DFT results

compound, case, method, remark, electron–dopant scattering potential (rms matrix element × cell volume) for states 0.67 Å⁻¹ apart and 1.19 eV from the band edge [eV Å³]
monoclinic β-Ga₂O₃ (C2/m) with 2.5% of the Ga atoms replaced by Sn (9.5×10²⁰ cm⁻³), "neutral impurity under periodic boundary conditions, site surrounded by 6 O, cell held at the undoped r2SCAN lattice, without spin-orbit coupling", LAK on r²SCAN geometries, not checked against measurements, 77